Computed values

| Compound | Symmetry | Case | Method | Remark | Result |
|---|---|---|---|---|---|
| TaS (tantalum monosulfide) | P-6m2 | - | PBEsol | without LO-TO splitting | highest optical phonon frequency at Γ 354 cm^-1 |
| K2ZrO3 (potassium zirconate) | Cmmm | - | LDA | - | E_form -2.7 eV/atom |
| AlCu2S2Se2Tl | P1 | - | HSE06 | - | effective mass of electrons 0.15 m0 |
| GeHg2Te4 | I-4 | - | vdW-DF3-opt2 | - | E_form -0.1 eV/atom |
| Zn5Hg3S8 | P3m1 | on the lattice of Cd5Hg3S8 | r2SCAN | without LO-TO splitting | highest optical phonon frequency at Γ 288 cm^-1 |
| ordered Cd0.75Zn0.25Te | I-42m | - | HSE06 | - | softest optical mode frequency at q = 0 (negative if unstable) 41.52 cm^-1 |
| MnTe (manganese telluride) | Cmc21 | - | LDA | - | total magnetic moment per atom 0.0 μ_B/atom |
| calcium scandium titanium oxide CaSc2TiO6 | R-3 | - | PBEsol | - | calculated smallest valence-to-conduction band gap at the same k-point 3.631 eV |